At the PET-OMat-S (machine-learned potential) level, a neutral cobalt vacancy defect (next to 4 Co, 4 Ir and 4 Ru) in TaRu3IrCo3 intermetallic (space group #115) (32-atom host supercell, chemical potentials taken from the elemental phases) shows an E_f of 1.85 eV.

At the LDA level, a neutral silicon interstitial in neptunium disilicide (space group #15) (silicon-rich, 24 atoms/cell) (remark: doubtful: it includes the strain energy of another functional's geometry) shows an E_f of 2.35 eV.

At the r²SCAN level, a neutral selenium vacancy defect (site 6 of 6) in ordered Mg0.5Cd0.5Se (space group #156) (48-atom host supercell, chemical potentials taken from the elemental phases) shows an E_f of 4.63 eV.

According to SevenNet-0 (machine-learned potential), a neutral copper antisite on the sulfur site (next to 1 Cu and 3 Sc) in Sc5CuS8 (scandium copper sulfide) (space group #216) (28-atom host supercell, chemical potentials taken from the elemental phases) has an E_f of 3.57 eV.

According to PBEsol, a neutral niobium antisite on the cobalt site (next to 4 Co, 2 Cr and 6 Nb) in NbCrCo intermetallic (space group #38) (36-atom host supercell, chemical potentials taken from the elemental phases) has an E_f of 1.31 eV.

According to PBEsol, a neutral lithium vacancy defect in LiVN2 (lithium vanadium nitride) (space group #122) (40-atom host supercell, chemical potentials taken from the elemental phases) (remark: doubtful) has an E_f of 4.17 eV.

According to r²SCAN, a neutral aluminum antisite on the cobalt site in RuCoAl intermetallic (space group #216) (24-atom host supercell, chemical potentials taken from the elemental phases) has an E_f of -1.43 eV.

According to PBEsol, a neutral O vacancy (next to 2 Nb and 1 Zr) in ZrNbNO3 (space group P21) (24-atom cell, from the pure elements) has an E_f of 5.50 eV.

At the PET-MAD-S 1.6 (machine-learned potential) level, a neutral zirconium vacancy defect (12-fold site) in Zr8N2O (space group #12) (33-atom host supercell, chemical potentials taken from the elemental phases) shows an E_f of 2.63 eV.

According to r²SCAN, a neutral barium vacancy defect (13-fold site) in Ba7Al4Ge9 (barium aluminum germanide) (space group #42) (40-atom host supercell, chemical potentials taken from the elemental phases) has an E_f of 2.52 eV.

According to PBEsol, a neutral antimony antisite on the indium site (site 2 of 3) in In3AlAs2Sb2 (space group #1) (32-atom host supercell, chemical potentials taken from the elemental phases) (remark: doubtful) has an E_f of 1.37 eV.

According to r²SCAN, a neutral Sn-on-Ge antisite (site 1 of 2) in SnSiGe2 (space group C222) (24-atom cell, from the pure elements) has an E_f of 0.36 eV.

At the HSE06 level, a neutral Sc interstitial in Sc4SbTe3 (space group I4/mmm) (32-atom cell, from the pure elements) (remark: doubtful: it includes the strain energy of another functional's geometry) shows an E_f of 3.98 eV.

According to PBEsol, a neutral Ca vacancy (site 1 of 3) in Ca5Pd2Ge (space group Fmmm) (32-atom cell, from the pure elements) (remark: doubtful: a label or description may not fit the structure that was computed) has an E_f of 1.27 eV.

At the r²SCAN level, a neutral barium antisite on the aluminum site in BaMnAl3 intermetallic (space group #221) (40-atom host supercell, chemical potentials taken from the elemental phases) shows an E_f of 2.37 eV.

At the PBEsol level, a neutral palladium vacancy defect (next to 11 Pd and 1 Si) in Pd5Si (palladium silicide) (space group #63) (silicon-rich, 36 atoms/cell) shows an E_f of 0.66 eV.